When the B2 MnV(110) surface (film thickness 9.9 Å) is calculated with LDA (VWN) (remark: doubtful), the D(E) averaged from about 0.2 eV below to about 0.2 eV above EF is 0.878 states/eV per atom.
We ran PBE+D4 on the (100) surface of SrSi (Cmcm) (4.7 Å film) and found that its D(E) averaged from about 0.2 eV below to about 0.2 eV above EF is 1.248 states/eV per atom.